With r2SCAN + T-matrix and Boltzmann transport, we obtain for a Zn atom occupying a C lattice site in zinc-blende SiC (q = +4, off-site relaxation to a geometry resembling Zn_i + neighboring vacancy, w/o free-carrier scattering) (remark: this method missed its lab check on dopants that give free carriers; the defect's scattering is probably a little low; may not be converged in the phonon mesh; rough, as it's largely extrapolated to long waves) a lattice thermal conductivity at 300 K (1e21 defects/cm³) of 62.6 W/(m K).
With PBEsol (partly with r2SCAN force constants) + T-matrix and Boltzmann transport, we obtain for an As atom occupying an O lattice site in B1 MgO (charge state q = 0, spin S = 1/2, defect density 1×10²⁰ cm⁻³) (remark: the same calculation in r2SCAN missed its lab check; leaves out scattering by the defect's spin or reorientation; sensitive to a small gap between the defect's levels) a lattice thermal conductivity at 300 K (free paths limited by boundaries to 20 nm) of 14.1 W/(m K), a lattice thermal conductivity at 300 K (free paths limited by boundaries to 100 nm) of 20.0 W/(m K) and a lattice thermal conductivity at 300 K (free paths limited by boundaries to 1000 nm) of 25.7 W/(m K).
Calculations on interstitial H in w-AlN (charge state -1, free-carrier scattering neglected, defect concentration 1 × 10²⁰ cm⁻³) with PBEsol (partly with r2SCAN force constants) + T-matrix and Boltzmann transport (remark: the same calculation in r2SCAN missed its lab check on dopants that give free carriers; the defect's scattering is probably a little low) yield a lattice thermal conductivity at 300 K (perpendicular to c) of 243 W/(m K) and a lattice thermal conductivity at 300 K (along c) of 232 W/(m K).
With PBEsol (partly with r2SCAN force constants) + T-matrix and Boltzmann transport, we obtain for an Au atom occupying an In lattice site in bixbyite In$_2$O$_3$ (1 × 10²⁰ cm⁻³ defects in the +2 charge state on S$_6$ indium sites, excluding phonon scattering by free carriers) (remark: the same calculation in r2SCAN missed its lab check on dopants that give free carriers) a lattice thermal conductivity at 300 K (with only the defect's mass change) of 11.8 W/(m K).
With HSE06 (partly with r2SCAN force constants) + T-matrix and Boltzmann transport, we obtain for Hf on Ge's site in zinc-blende GeSi [F-43m] (ordered model, neutral, Hf relaxed off the site) (remark: the same calculation in r2SCAN missed its lab check; from a small supercell, whose images affect the defect strongly; the real, disordered material conducts heat much less well) a lattice thermal conductivity at 300 K (1e17 defects/cm³) of 130 W/(m K), a lattice thermal conductivity at 300 K (1e18 defects/cm³) of 116 W/(m K), a lattice thermal conductivity at 300 K (1e19 defects/cm³) of 73.8 W/(m K) and a lattice thermal conductivity at 300 K (1e20 defects/cm³) of 29.8 W/(m K).
With r2SCAN + T-matrix and Boltzmann transport, we obtain for a Ni atom occupying an Al lattice site in α-Al$_2$O$_3$ (charge state +1, free-carrier scattering neglected, defect concentration 1 × 10²⁰ cm⁻³) (remark: this method missed its lab check on dopants that give free carriers; the defect's scattering is probably a little low) a lattice thermal conductivity at 300 K (perpendicular to c) of 35.5 W/(m K) and a lattice thermal conductivity at 300 K (along c) of 36.9 W/(m K).
Calculations on an As atom occupying a N lattice site in beta-Si$_3$N$_4$ [P6$_3$/m, No. 176] (N(6h) site, q = 0, As relaxed off-center, defect concentration 1×10²⁰ cm⁻³) with PBEsol (partly with r2SCAN force constants) + T-matrix and Boltzmann transport (remark: the same calculation in r2SCAN missed its lab check; may not be converged in the phonon mesh; this method makes the pure crystal's conductivity far too high) yield a lattice thermal conductivity at 300 K (perpendicular to c) of 47.8 W/(m K) and a lattice thermal conductivity at 300 K (along c) of 85.2 W/(m K).
With r2SCAN + T-matrix and Boltzmann transport, we obtain for a Cr atom occupying a Zn lattice site in ZnInGaO$_4$ [R3m, No. 160] (modeled as ordered, 1 x 10^20 defects per cm^3 of charge +2 and 2 unpaired spins, ignoring phonon scattering by free carriers, mean over all directions) (remark: this method missed its lab check on dopants that give free carriers; the defect's scattering is probably a little low; leaves out scattering by the defect's spin or reorientation; the real, disordered material conducts heat much less well) a lattice thermal conductivity at 300 K (with only the defect's force-constant change) of 21.1 W/(m K).